According to MACE-MPA-0 (machine-learned potential), Au₂Sr₄O (I4/mmm) has a V/N of 29.5 Å3/atom.
At the PBEsol level, LaSr₂F₈ (Immm) shows a bulk modulus B of 70 GPa.
According to PBEsol, CoFe₅Mn₂ (P-6m2) has an electronic DOS in a window of about ±0.2 eV centered on the Fermi energy of 1.289 states/eV per atom, a spin polarization around the Fermi energy of 1.98 %, an isotropic shear modulus μ (Hill approximation) of 187.4 GPa, a Hill Young's modulus E_H of 465.1 GPa, a C11 of 553.4 GPa and a C12 of 188.0 GPa.
According to r²SCAN, AgW₃ (Immm) has a formation energy per atom of 0.61 eV/atom.
According to PBEsol, the (10-10) face of InCuPd₂Sc₄ (R-3m) (film thickness 5.4 Å) has a specific surface energy of 1.45 J/m².
According to HSEsol, the (11-20) surface of Nb2GaN (P63/mmc) (7.8 Å film) (remark: doubtful: it includes the strain energy of another functional's geometry) has a specific surface energy of 2.18 J/m².
At the HSE06 level, a neutral hydrogen interstitial (Hᵢ) in AlMnB (C2/m) (36 atoms per supercell, pure elements as reference) (remark: doubtful: it includes the strain energy of another functional's geometry) shows an E_form of 0.70 eV.
According to r²SCAN, germanium-site aluminum (Al_Ge) (site 1 of 2) in LaGe₂TaO₈ (I-4) (1 in every 4 substituted) has a total spin magnetic moment of the cell of 1 Bohr magnetons and a maximum local spin moment of 0.237 Bohr magnetons.
According to LDA, a nanosheet of GeS (P6₃mc) (2 layers thick) has a cleaving energy of 0.45 J/m².
At the r²SCAN level, the (010) face of In₂B₂As₃Sb (Cm) (film thickness 5.6 Å) shows a specific surface energy of 0.48 J/m².
At the mBEEF level, Au₃Pd₉La₆SiSb₁₁ (C222) shows an electronic DOS in a window of about ±0.4 eV centered on the Fermi energy of 0.368 states/eV per atom.
At the r2SCAN+D3(BJ) level, a neutral missing sulfur atom (v_S) (site 2 of 5) in ZrHf₃S₅Te₃ (Pm) (supercell size: 24 atoms) (remark: doubtful: the moment doesn't fit the electron count, so bands are partly filled on this k-mesh) shows a theoretical E_LUMO − E_HOMO of 0.000 eV.